HSE06 with spin–orbit coupling gives the Zn₀.₉₃₇₅Mg₀.₀₆₂₅S₀.₉₃₇₅Te₀.₀₆₂₅–ZnMgSe (93.75% Zn) heterointerface, pseudomorphic on ZnSe(001) a barrier height for electrons going from Zn₀.₉₃₇₅Mg₀.₀₆₂₅S₀.₉₃₇₅Te₀.₀₆₂₅ to Zn₀.₉₃₇₅Mg₀.₀₆₂₅Se of -0.169 eV, a barrier height for holes going from Zn₀.₉₃₇₅Mg₀.₀₆₂₅S₀.₉₃₇₅Te₀.₀₆₂₅ to Zn₀.₉₃₇₅Mg₀.₀₆₂₅Se of -0.160 eV, a calculated band gap Eg of Zn₀.₉₃₇₅Mg₀.₀₆₂₅S₀.₉₃₇₅Te₀.₀₆₂₅ of 2.699 eV and a calculated band gap Eg of Zn₀.₉₃₇₅Mg₀.₀₆₂₅Se of 2.371 eV.
a dielectric-dependent hybrid with spin–orbit coupling predicts that the lanthanum scandate–KTa₀.₅Sb₀.₅O₃ heterointerface, pseudomorphic on KTa₀.₅Sb₀.₅O₃(001) (remark: this method failed a lab check: barrier for electrons) has a barrier height for electrons going from LaScO₃ to KTa₀.₅Sb₀.₅O₃ of -1.651 eV.